A sheet of MnBi2Te4 (+3% biaxial strain in its plane) was studied in DFT (PBEsol), where its electron affinity equals 4.39 eV. Within PET-OMat-S (machine-learned potential), Ga$_4$PAs$_2$Sb in #6 (-1.5% (100) biaxial strain) is found to have a volume of 24.0 Å³ per atom. zirconium(IV) silicate (ZrSiO$_4$) in #65 (cell parameters taken from ZrGeO$_4$) was studied in DFT (PBEsol), where its mean distance to the nearest neighbour equals 1.910 Å and its mean distance from the Si site to its 6 nearest neighbours equals 1.899 Å. Within DFT-LDA, Ti$_3$VO$_8$ in #115 (-1.5% [001] uniaxial strain) is found to have a calculated band gap of 0.00 eV. Within LAK, Ta3CN2 in P-6m2 (remark: doubtful: it includes the strain energy of another functional's geometry) is found to have a formation energy of -0.69 eV per atom. Na$_2$Mn$_3$VO$_8$ in #166 (under 2 GPa pressure) was studied in DFT-LDA, where its calculated band gap equals 0.00 eV. Within GW (G₀W₀@PBE), MgPbSSe in #160 is found to have a calculated band gap of 1.34 eV. Ba2ZrTiO6 in P4/mmm (+1.2% shear strain between [100] and [001]) was studied in DFT (PBE), where its hole mass (harmonic mean over directions) equals 1.188 m_e. PbZnSeTe in #160 was studied in DFT-LDA, where its electron effective mass equals 0.40 electron masses. Within DFT (PBE), Pb$_2$GeSe$_3$ in #164 is found to have a lowest optical phonon at the zone centre (negative if imaginary) of -53.78 cm⁻¹. SiGa in #216 was studied in PET-OMAD-S (machine-learned potential), where its formation energy equals 0.32 eV per atom. CuGaCl$_4$ in #10 was studied in r2SCAN+D3(BJ), where its formation energy equals -1.02 eV per atom.